Simulation summary

Compound; Space group; Method; Volume [Å³ per atom]
PdPtAl4; P4/mmm; r²SCAN; 17.1